Calculated properties

With r2SCAN+U, we obtain for NiO6RhTe (space group P42nm, no. 102) a mean phonon frequency of 396 cm-1, a Debye temperature of the mean phonon frequency of 759 K, a widest phonon gap of 82 cm-1, a zero point energy of 73.6 meV/atom and an isochoric specific heat at 298 K of 0.425 J/(g K). Calculations on Bi2O6S (space group C2/c, no. 15) with r2SCAN meta-GGA yield a mean phonon frequency (Bi) of 96 cm-1, a mean phonon frequency (S) of 673 cm-1 and a mean phonon frequency (O) of 443 cm-1. With r2SCAN+U, we obtain for Cr2O6Sr3 (space group I4/mmm, no. 139) a mean phonon frequency (Sr) of 144 cm-1, a mean phonon frequency (Cr) of 309 cm-1 and a mean phonon frequency (O) of 375 cm-1. Calculations on ABW-type AlO4RbSi with r2SCAN meta-GGA yield a mean phonon frequency (Rb) of 72 cm-1, a mean phonon frequency (Al) of 498 cm-1, a mean phonon frequency (Si) of 604 cm-1 and a mean phonon frequency (O) of 496 cm-1. Calculations on MnNiP (space group P-62m) with r2SCAN meta-GGA yield a mean phonon frequency (Mn) of 183 cm-1, a mean phonon frequency (Ni) of 195 cm-1 and a mean phonon frequency (P) of 307 cm-1. Calculations on AsNiO6Rh (space group P-31c, no. 163) with r2SCAN+U yield a mean phonon frequency (Ni) of 192 cm-1, a mean phonon frequency (Rh) of 275 cm-1, a mean phonon frequency (As) of 266 cm-1 and a mean phonon frequency (O) of 485 cm-1. Calculations on Ga2Ru (space group Fddd, no. 70) with r2SCAN meta-GGA yield a mean phonon frequency (Ru) of 182 cm-1 and a mean phonon frequency (Ga) of 180 cm-1. Calculations on La3O6Sc (space group Cmc21, no. 36) with r2SCAN meta-GGA yield a mean phonon frequency (La) of 138 cm-1, a mean phonon frequency (Sc) of 316 cm-1 and a mean phonon frequency (O) of 352 cm-1. Calculations on AlCOY (space group P63mc, no. 186) with r2SCAN meta-GGA yield a mean phonon frequency (Y) of 187 cm-1, a mean phonon frequency (Al) of 364 cm-1, a mean phonon frequency (C) of 524 cm-1 and a mean phonon frequency (O) of 440 cm-1. With r2SCAN+rVV10, we obtain for BaSr3Te4 (space group Pm-3m, no. 221) a mean phonon frequency (Ba) of 95 cm-1, a mean phonon frequency (Sr) of 99 cm-1 and a mean phonon frequency (Te) of 87 cm-1. Calculations on AlPd2Sr2 (space group Fdd2, no. 43) with r2SCAN meta-GGA yield a mean phonon frequency (Sr) of 102 cm-1, a mean phonon frequency (Pd) of 93 cm-1 and a mean phonon frequency (Al) of 226 cm-1. With r2SCAN meta-GGA, we obtain for rhombohedral FOY (space group R-3m, no. 166) a mean phonon frequency (Y) of 195 cm-1, a mean phonon frequency (O) of 429 cm-1 and a mean phonon frequency (F) of 284 cm-1. Calculations on Ag4P10Sn (space group R3m, no. 160) with r2SCAN meta-GGA yield a mean phonon frequency (Ag) of 94 cm-1, a mean phonon frequency (Sn) of 108 cm-1 and a mean phonon frequency (P) of 311 cm-1. Calculations on C6H4Cl2CuN2S (space group P21/m, no. 11) with r2SCAN+rVV10 yield a mean phonon frequency (Cu) of 169 cm-1, a mean phonon frequency (C) of 861 cm-1, a mean phonon frequency (N) of 683 cm-1, a mean phonon frequency (H) of 1656 cm-1, a mean phonon frequency (S) of 358 cm-1 and a mean phonon frequency (Cl) of 163 cm-1. Calculations on CsF6Ni2 (space group Fd-3m, no. 227) with r2SCAN+U yield a mean phonon frequency of 247 cm-1, a Debye temperature of the mean phonon frequency of 474 K, a widest phonon gap of 0 cm-1, a zero point energy of 46.0 meV/atom and an isochoric specific heat at 298 K of 0.534 J/(g K). With r2SCAN+rVV10, we obtain for S2TeZr (space group P21/m, no. 11) a mean phonon frequency of 195 cm-1, a Debye temperature of the mean phonon frequency of 375 K, a widest phonon gap of 0 cm-1, a zero point energy of 36.3 meV/atom and an isochoric specific heat at 298 K of 0.323 J/(g K). Calculations on O20Sn7Ti3 (space group Cmmm, no. 65) with r2SCAN meta-GGA yield a mean phonon frequency (Ti) of 294 cm-1, a mean phonon frequency (Sn) of 209 cm-1 and a mean phonon frequency (O) of 458 cm-1. Calculations on PbCl2-type S2Th (space group Pnma, no. 62) with r2SCAN meta-GGA yield a mean phonon frequency (Th) of 93 cm-1 and a mean phonon frequency (S) of 232 cm-1. With r2SCAN meta-GGA, we obtain for VCr2Ga (space group Ama2) a mean phonon frequency (V) of 210 cm-1, a mean phonon frequency (Cr) of 199 cm-1 and a mean phonon frequency (Ga) of 183 cm-1. With r2SCAN meta-GGA, we obtain for AlInMgO4 (space group P4122, no. 91) a mean phonon frequency (Mg) of 347 cm-1, a mean phonon frequency (In) of 178 cm-1, a mean phonon frequency (Al) of 411 cm-1 and a mean phonon frequency (O) of 481 cm-1. With r2SCAN+rVV10, we obtain for Ag2Fr2Se4Zr (space group C222, no. 21) a mean phonon frequency (Fr) of 43 cm-1, a mean phonon frequency (Ag) of 81 cm-1, a mean phonon frequency (Zr) of 199 cm-1 and a mean phonon frequency (Se) of 134 cm-1. Calculations on BaMn2O8P2 (space group R-3, no. 148) with r2SCAN+U yield a mean phonon frequency (Ba) of 83 cm-1, a mean phonon frequency (Mn) of 191 cm-1, a mean phonon frequency (P) of 635 cm-1 and a mean phonon frequency (O) of 490 cm-1. Calculations on CdGaNO (space group Pca21, no. 29) with r2SCAN meta-GGA yield a mean phonon frequency (Cd) of 124 cm-1, a mean phonon frequency (Ga) of 238 cm-1, a mean phonon frequency (O) of 404 cm-1 and a mean phonon frequency (N) of 578 cm-1. Calculations on Ba2Mg2P3 (space group C2/m, no. 12) with r2SCAN+rVV10 yield a mean phonon frequency (Ba) of 87 cm-1, a mean phonon frequency (Mg) of 238 cm-1 and a mean phonon frequency (P) of 224 cm-1.